Computed values

GaAs, Ru_Ga, total magnetization (μB): 1 for q = 0, 2 for q = -1 | HISS (remark: the spin is unsure; this method missed its lab check) | (0/-1) charge transition level above the VBM: 1.08 eV | (0/-1) charge transition level below the CBM: 0.64 eV
the gas-phase oxidative addition RhCl(CO)2 + H2 → RhH2Cl(CO)2 | CCSD(T)//ωB97X-D3(BJ) (remark: the same calculation in ωB97M-V missed its lab check on transition metals' reaction enthalpies; a species has a lower, rearranged form) | heat of reaction ΔH at 298 K: -37.2 kJ mol⁻¹
nickel vacancy defect in the amorphous phase of Ni₅₀Ta₅₀, average over sites | r2SCAN meta-GGA (remark: not checked against measurements; a learned potential made the glass; only 2 sites gave a value; sites were chosen for an easy hop of the host's atom) | energy of formation with respect to bulk Ni: 1.20 eV
the third transition state in the aqueous cleavage of the Ga-O bond of [Ga(OH)3-OSi(OH)3]⁻ (a cluster model of a silicate of Ga) by HF, 3 further explicit waters, etchant at 1 mol/L, a path on which the metal first binds the new group; at this point: Ga-O breaks | ωB97M-V/SMD//B3LYP-D4 | Ga(central)–O(leaving) Wiberg index: 0.12 | IAO charge on the central Ga atom: 1.37 e | q_IAO(leaving O): -0.89 e
aqueous species Al(C₂H₄NO₂)₂(H₂O)₂⁺, octahedral, singlet, ligand bound by 2 amine N and 2 carboxyl O; ligand, in any protonation state: glycinate | B3LYP-D4/C-PCM with no outer waters | highest ν_harm: 3805 cm⁻¹
Xe + Pb system (two neutral atoms in free space), ΔE = E_pair − ΣE_atom, lowest electronic state identified | scalar-relativistic ωB97M-V (remark: not checked against measurements) | interaction potential at an internuclear distance of 0.4 Å: 9333.3 eV | interaction potential at an internuclear distance of 0.45 Å: 6570.9 eV | interaction potential at an internuclear distance of 0.5 Å: 4788.7 eV | interaction potential at an internuclear distance of 0.6 Å: 2693.4 eV | interaction potential at an internuclear distance of 0.7 Å: 1576.7 eV | interaction potential at an internuclear distance of 0.8 Å: 972.0 eV
cleavage of the Si–F bond in Si(SiH₃)₃–F (a cluster model of halogen-etched silicon) by NH₃ in aqueous solution, 3 additional explicit water molecules, 1 M etchant, associative mechanism | r²SCAN-D4/SMD//B3LYP-D4 (remark: this method missed its lab check) | ΔG of the reactant complex vs. separated reactants (25 °C): 27.1 kJ mol⁻¹ | ΔG of TS1 for Si-N bond formation at 25 °C with respect to the separate reactants: 51.8 kJ mol⁻¹ | free energy of the adduct intermediate relative to the isolated reactants at 25 °C: 29.3 kJ mol⁻¹ | ΔG‡(TS2) with respect to the separated reactants for Si–F bond scission at 25 °C: 76.8 kJ mol⁻¹ | ΔG of the product complex vs. separated reactants (25 °C): 54.9 kJ mol⁻¹
a shorted capacitor of wurtzite AlN (0001) between Zr-ended ZrB2(0001) electrodes, 8 cation planes thick, AlB2-type ZrB2 strained to fit the film, abrupt single-domain model | r²SCAN+rVV10 (remark: this method missed its lab check; includes any change in the interface's bonding) | ΔφBn on switching P from pointing toward the electrode to pointing away from it: -2.14 eV | change in electron Schottky barrier height on polarization reversal, scaled to a thick film (P away from minus toward the electrode): -1.99 eV | λ_eff: -0.065 Å
ZnO (space group #186), (0001) intrinsic stacking fault with ...ABABCACA... stacking | r²SCAN with an RPA correction (remark: the same calculation in r2SCAN missed its lab check) | fault energy per unit area: 95.7 mJ/m²
the aqueous cleavage of the Si-N bond of SiF2-NH in the ring SiF2NH(SiH2NH)2 (a cluster model of silicon nitride) by water, 3 further explicit waters, in pure water, associative path | LC-ωPBE-D3(BJ)/SMD//B3LYP-D4 (remark: this method missed its lab check) | Gibbs free energy change for forming the third intermediate (adduct) from the isolated reactants at 25 °C: 2.1 kJ mol⁻¹ | TS4 Gibbs energy ΔG referenced to the separate reactants at 25 °C (Si–N bond rupture): 11.8 kJ mol⁻¹ | ΔG of the product complex vs. separated reactants (25 °C): -40.1 kJ mol⁻¹
the reaction AlH(N(CH3)3)* → Al(N(CH3)3)* + H* on Co(0001) | r²SCAN+rVV10//rev-vdW-DF2 (remark: this method puts whole depositions too far uphill) | ΔE of reaction with adsorbates at infinite separation: -0.20 eV
surface reaction CH₃CCHCCH₃_ads → CH₃CCHCCH₂_ads + H_ads on RhAl(110), Al/Rh termination | rev-vdW-DF2 (remark: not checked against measurements) | ΔE of reaction with adsorbates at infinite separation: -0.25 eV
diamond cubic Si (space group Fd-3m), interstitial C next to interstitial O, net spin 1 μB at charge +1 and 0 μB at charge 0 | HSE06 hybrid DFT (remark: such values missed their lab check) | 0 K emission peak width (FWHM) for capture of a CBM electron by the +1 charge state: 0.14 eV | spectral width of the emission at T = 0 K (h⁺ capture, initial q = 0): 0.14 eV
AlSb (space group F-43m), interstitial B | r²SCAN+rVV10 with HSE06 band edges (remark: a lower state may be missing; the guest may have taken a host atom's site; spin-orbit coupling matters here, and is left out; a charge may not be stable) | (+1/0) charge transition level above the VBM: 0.83 eV | (+1/0) charge transition level below the CBM: 0.92 eV
gas-phase reaction MoI4 + NH3 → MoI3(NH2) + HI | PBE0-D3(BJ) (remark: not checked against measurements; the saddle lies below the separated products; the barrier from the reactants' complex may be much higher) | Δ‡H (one step, 298 K, from separated reactants): 62.1 kJ mol⁻¹ | entropy of the transition state relative to the separated reactants at 298 K and 1 bar, single step: -125 J/(mol K)
amorphous phase of Si₃N₄, reaction Si-N + HF → Si-F + H-N of one molecule with one Si-N bond, unreacted molecule adjacent to a 1.78 Å bond picked for a low-energy TS, target Si 4-fold coordinated by N, leaving N 3-fold by Si at 116° and 125° to the bond | r²SCAN+rVV10 (remark: a learned potential made the glass) | attacked-Si Bader charge: 3.06 e | net Bader charge on the departing N: -2.29 e | Bader charge q of the F from the incoming molecule: -0.81 e | QTAIM charge of the transferred H atom: 0.67 e
gas-phase dissociation Ta(SiMe3)F4⁺ (rearranged) → Ta(SiMe3)F3 + F⁺ | ωB97M-V//ωB97X-D3(BJ) (remark: not checked against measurements) | D(0 K): 16.02 eV
HI adsorbed on Si-terminated hexagonal MoSi2(10-11) | rev-vdW-DF2 (remark: some starts fell apart, so it may be short-lived) | r(I–H) within the adsorbate: 1.69 Å
amorphous SiO₂ functionalized with 4.1 Si-CH₃ groups per square nanometer, reaction C-H* + RuO4 → C-(RuO4·H)*, lateral cell area 1.45 nm², under 10 Pa of gas | transition-state theory on rev-vdW-DF2//r²SCAN+rVV10 (remark: this method missed its lab check on sticking probabilities; a lower, reacted state exists; may include the release of crowding strain; one patch of a glass that a learned potential made; the slab may have a lower form) | activation energy for reaction out of the adsorbed state from the Arrhenius equation at 250 °C: 1.21 eV | log10 k_fwd (k_fwd in s⁻¹, adsorbed reactant) at 250 °C: -0.1 | log10 of the rate constant of the reverse reaction in s⁻¹ at 250 °C: -2.3 | log10 of the forward turnover frequency in s⁻¹ at 250 °C, neglecting the reverse reaction: -8.1
gaseous In(OtBu) | PBE0-D3(BJ) | central-atom-to-ligand In-O distance: 2.012 Å | intrinsic atomic orbital charge on the central In: 0.49 e | q(In) of the central atom from Bader analysis: 0.70 e
L12 TiPd3 (space group Pm-3m), r2SCAN structure | HSE06 hybrid DFT | areal ballistic conductance for transport normal to the (001) plane: 0.234 ×10¹⁵ S/m² | areal ballistic conductance for transport normal to the (110) plane: 0.238 ×10¹⁵ S/m² | areal ballistic conductance for transport normal to the (111) plane: 0.237 ×10¹⁵ S/m²
Cl + Sb system (two neutral atoms in free space), ΔE = E_pair − ΣE_atom, lowest electronic state identified | scalar-relativistic MP2 (remark: not checked against measurements) | interaction potential at an internuclear distance of 0.9 Å: 219.0 eV | interaction potential at an internuclear distance of 1 Å: 145.7 eV | interaction potential at an internuclear distance of 1.1 Å: 98.66 eV | interaction potential at an internuclear distance of 1.2 Å: 66.69 eV | interaction potential at an internuclear distance of 1.3 Å: 44.26 eV | interaction potential at an internuclear distance of 1.4 Å: 28.49 eV
amorphous TiO2 with 4.1 OH per nm², reaction O-H* + Hf(OtBu)4 → O-Hf(OtBu)3* + tBuOH (Hf(OtBu)4 = tetrakis(tert-butoxo)hafnium), 1.46 nm² cell, gas at 10 Pa | transition-state theory on r²SCAN+rVV10 (remark: not checked against measurements; an upper limit; one patch of a glass that a learned potential made; the path is probably at a poor site) | Arrhenius desorption energy E_des of the gaseous product, T = 250 °C: 0.70 eV | base-10 logarithm of the Arrhenius A factor for release of the gaseous product from the surface, in s⁻¹, at 250 °C: 18.5 | 250 °C desorption rate constant of the gaseous product, as log10(k/s⁻¹): 11.8
the gas-phase dissociation SnCl4(NHMe2) → SnCl4 + HNMe2 | B2GP-PLYP-D3(BJ)//ωB97X-D3(BJ) (remark: not checked against measurements) | bond dissociation energy (BDE) at 0 K: 0.89 eV